rhombohedral TiZrCN (R3m) (-0.8% uniaxial strain along [1-100]) was studied in PET-OMAD-S (machine-learned potential), where its energy relative to the unstrained structure equals 0.814 meV per atom and its longitudinal stress in uniaxial tension (+) or compression (−) equals -2.983 GPa.
Within PET-OMat-S (machine-learned potential), trigonal Ni₆PtGe₄ (P3m1) (+1.5% shear strain between [11-20] and [0001]) is found to have an energy relative to the unstrained structure of 0.222 meV per atom and a τ of 0.374 GPa.